SrNi in Cmcm
functional: r²SCAN
3d-projected electron count per Ni site in the occupied bands: 9.1
occupied Ni 3d band centre relative to EF: -1.56 eV

Sr2Pt8P in Amm2
functional: r²SCAN
5d-projected electron count per Pt site in the occupied bands: 9.0
occupied Pt 5d band centre relative to EF: -3.19 eV
3p-projected electron count per P site in the occupied bands: 3.5
occupied P 3p band centre relative to EF: -5.56 eV

Ba3Au2In3 in Cmcm
functional: r²SCAN
5p-projected electron count per Ba site in the occupied bands: 6.0
occupied Ba 5p band centre relative to EF: -14.12 eV
5d-projected electron count per Au site in the occupied bands: 9.7
occupied Au 5d band centre relative to EF: -4.62 eV
5s-projected electron count per In site in the occupied bands: 1.6
occupied In 5s band centre relative to EF: -5.16 eV

HfNb6Sn6 in P6/mmm
functional: r²SCAN
5p-projected electron count per Sn site in the occupied bands: 2.7
occupied Sn 5p band centre relative to EF: -3.12 eV

InAlO2 in R-3m
functional: r²SCAN
5s-projected electron count per In site in the occupied bands: 0.8
occupied In 5s band centre relative to EF: -7.10 eV
5p-projected electron count per In site in the occupied bands: 1.6
occupied In 5p band centre relative to EF: -4.53 eV
3p-projected electron count per Al site in the occupied bands: 0.7
occupied Al 3p band centre relative to EF: -6.01 eV

Ba2BiScS5 in Cmc21
functional: r2SCAN+rVV10
3p-projected electron count per S site in the occupied bands: 5.0
barycentre of the filled part of the S 3p band referenced to the valence band edge Ev: -2.52 eV

Ca2AcUO6 in R3
functional: r2SCAN+U
5f-projected electron count per U site in the occupied bands: 2.5
barycentre of the filled part of the U 5f band referenced to the valence band edge Ev: -1.50 eV
2p-projected electron count per O site in the occupied bands: 4.9
barycentre of the filled part of the O 2p band referenced to the valence band edge Ev: -2.69 eV

La2Fe14B in P42/mnm
functional: r²SCAN
2p-projected electron count per B site in the occupied bands: 2.8
occupied B 2p band centre relative to EF: -3.58 eV

C20H14N2O8 in P-1
functional: r2SCAN+rVV10
2p-projected electron count per C site in the occupied bands: 2.5
barycentre of the filled part of the C 2p band referenced to the valence band edge Ev: -5.93 eV
1s-projected electron count per H site in the occupied bands: 0.6
barycentre of the filled part of the H 1s band referenced to the valence band edge Ev: -7.23 eV
2p-projected electron count per O site in the occupied bands: 4.7
barycentre of the filled part of the O 2p band referenced to the valence band edge Ev: -4.55 eV

NpFeRh2 in P4/mmm
functional: r²SCAN
4d-projected electron count per Rh site in the occupied bands: 8.2
occupied Rh 4d band centre relative to EF: -2.95 eV

Na4Bi3InTe8 in R-3m
functional: r2SCAN+rVV10
5s-projected electron count per Te site in the occupied bands: 1.8
barycentre of the filled part of the Te 5s band referenced to the valence band edge Ev: -10.14 eV
5p-projected electron count per Te site in the occupied bands: 4.6
barycentre of the filled part of the Te 5p band referenced to the valence band edge Ev: -1.59 eV

CdSeCl in P2/m
functional: r2SCAN+rVV10
4d-projected electron count per Cd site in the occupied bands: 10
barycentre of the filled part of the Cd 4d band referenced to the valence band edge Ev: -8.16 eV
4p-projected electron count per Se site in the occupied bands: 4.5
barycentre of the filled part of the Se 4p band referenced to the valence band edge Ev: -2.55 eV
3p-projected electron count per Cl site in the occupied bands: 5.7
barycentre of the filled part of the Cl 3p band referenced to the valence band edge Ev: -3.16 eV